ScZn2AsO6 (space group C2/c, #15); r2SCAN; size of the Sc NMR quadrupolar coupling CQ 27.8 MHz; highest Sc NQR frequency 5.95 MHz; As-site Vzz -4.45 ×10²¹ V/m²; arsenic electric field gradient (EFG) asymmetry parameter 0.86; size of the As NMR quadrupolar coupling CQ 33.4 MHz; highest As NQR frequency 18.7 MHz
NiHfSi2 (space group Immm, #71); r2SCAN; average interband contribution to Im(ε) in the 800–2500 nm range 39